Calculated properties

α-quartz SiO2 in P3_221, interstitial Li atom complexed with Al replacing Si, charge -1, spin 1/2, about C1 symmetry, nucleus: Si with 4 O at 1.63 to 1.70 Å and 1 Li at 2.62 Å, 2.65 Å from the atom with the most spin by DD-PBE0 on HSE06 geometries (remark: this charge is never the stable one) → net spin within the atom's Voronoi cell 0.189 electrons
a-In-Ga-O (cation ratio In:Ga = 1:2), O atom (of those within 4 Å) whose 1s level changes most at an O vacancy (charge +2) by r2SCAN with a full core hole (remark: such values missed their lab check; a learned potential made the glass; some sites include a lasting rearrangement of the glass) → site-averaged oxygen K-edge X-ray absorption centroid shift (6 sites bonded to 2 indium and 2 gallium atoms, each referenced to the same atom without the defect) -0.23 eV, site-averaged oxygen K-edge X-ray absorption centroid shift (16 sites bonded to 1 indium and 2 gallium atoms, each referenced to the same atom without the defect) -0.13 eV
BN in F-43m, As diffusing interstitially, path: the lowest for long-range travel, charge -1 by HSE06 hybrid DFT (remark: not checked against measurements) → migration barrier 6.90 eV
niobium cluster (n = 6) on a bare TaC(100) substrate, no chemical reaction with the support by DFT (PBEsol) (remark: the same calculation in r2SCAN+rVV10 missed its lab check) → heaped or upright minus flat-lying energy difference 1.19 eV
surface reaction NH* + O* → OH* + N* on the Rh(100) surface by r2SCAN+rVV10//rev-vdW-DF2 (remark: the same calculation in rev-vdW-DF2 missed its lab check) → ΔE‡ from the separately adsorbed reactants 1.23 eV
2H-AlN, O replacing N complexed with O replacing N, charge +1, spin 1/2, about Cs symmetry, nucleus: Al with 4 N at 1.88 to 1.90 Å, 5.3 Å from the atom with the most spin by HSE06 hybrid DFT (remark: this charge is never the stable one; the isotropic part lacks core polarization) → a_iso(²⁷Al) 41.5 MHz, ²⁷Al dipolar hyperfine coupling b (A∥ = a_iso + 2b) 2.06 MHz
OH⁻ attack on a SiF3-OSi(OH)3 cluster representing SiO2 with Si–O bond rupture in aqueous medium, 6 added explicit waters, c(etchant) = 1 mol/L, along the associative path by r2SCAN-D4/SMD//B3LYP-D4 (remark: this method missed its lab check; in ωB97M-V/SMD it lies below a neighboring minimum, so is no barrier from that side) → Gibbs free energy of the fourth transition state (2 H transfers) relative to the separated reactants at 25 °C -45.0 kJ mol⁻¹, Gibbs free energy of TS5 (H transfer) relative to the separated reactants at 25 °C -42.8 kJ mol⁻¹
a-In–Ga–Zn–O with cation ratio In:Ga:Zn = 3:2:1, Zn atom (bonded to 4 O at 1.89 to 2.14 Å), pristine, quenched model 3 by LAK on r2SCAN geometries (remark: such values missed their lab check; a learned potential made the glass) → ⁶⁷Zn NMR quadrupolar coupling parameter C_Q 27.6 MHz
reaction AlH(hfac)* → Al(hfac)* + H* on Ir(111), hfac: hexafluoroacetylacetonate by harmonic transition-state theory on RPBE//rev-vdW-DF2 (remark: a bond is so stretched that an adsorbate may be little more than its pieces; no saddle was found on the path) → log10(kf/s⁻¹) at 200 °C 11.7, log10(kf/s⁻¹) at 300 °C 12.0, log10(kf/s⁻¹) at 400 °C 12.3
PbZrO3 in Pbam, Cr on Zr's site by DD-RSH-CAM (remark: this charge state isn't settled) → nearest-neighbour distance dNN of Cr (neighbour: O), charge +2 1.59 Å, Δr(Cr) from the lattice site, q = +2 0.62 Å, nearest-neighbour distance dNN of Cr (neighbour: O), charge +1 1.57 Å, Δr(Cr) from the lattice site, q = +1 0.19 Å, nearest-neighbour distance dNN of Cr (neighbour: O), charge 0 1.73 Å, Δr(Cr) from the lattice site, q = 0 0.21 Å
InGaZnO4 in P2/m, W replacing Ga, Ga and Zn ordered in rows, charge +2, spin 1/2, about Cs symmetry, nucleus: Zn with 4 O at 1.92 to 2.06 Å, 3.3 Å from the atom with the most spin, mean of 2 alike by HSE06 hybrid DFT (remark: sensitive to the k-mesh; the isotropic part lacks core polarization) → zinc-67 hyperfine interaction along the principal axis of weakest coupling 1.15 MHz, middle ⁶⁷Zn A-tensor principal value (ordered by magnitude) 1.23 MHz, ⁶⁷Zn A-tensor principal value (largest by magnitude) 1.53 MHz
the reaction HCHO* → HCO* + H* on Ru(0001) precovered with 1.3 hfac per nm², 1.59 nm² cell, hfac: hexafluoroacetylacetonate by harmonic transition-state theory on rev-vdW-DF2 (remark: this method missed its lab check on clean surfaces' barriers; any barrier to entering the layer is left out) → log10 of the reactive sticking probability at 300 °C, assuming no blocking by the layer 0.0